DFT results

crystal	system	functional	remark	bond length Ge-H [Å]	bond length Ge-Ge [Å]	bond length Ge-C (to the adsorbate) [Å]
Si0.5Ge0.5(100) with all dimers as OH–Si–Ge–H, alternating in orientation along the row	surface Ge atom (bonded to H and 2 Ge, and to C of the adsorbate; 1.4 Å below the adsorbate-free surface's top heavy atom) beside reacted CO (inserted into a surface Ge-Si bond), coverage 0.82 × 10¹⁴ cm⁻²	r2SCAN+rVV10	one random arrangement of the alloy; other products may be lower	1.54	2.44	2.03